First-principles data

We ran GGA-PBE on Ge3Sn3N8 in P-6 (remark: without LO-TO splitting) and found that its highest zone-center phonon is 819 cm⁻¹.
When AuCu2Ti in F-43m is calculated with SevenNet-0 (machine-learned potential), the lowest optical phonon at the zone centre (negative if imaginary) is 65.03 cm⁻¹.
We ran PET-MAD-S 1.6 (machine-learned potential) on defect chalcopyrite HgGa2Se4 in I-4 (-3% biaxial strain in the (110) plane) and found that its volume is 25 Å³ per atom.
When manganese(II) chloride in C2/m (+3% [010]/[100] shear strain) is calculated with LDA+U, the magnetic moment is 0.0 μB per atom.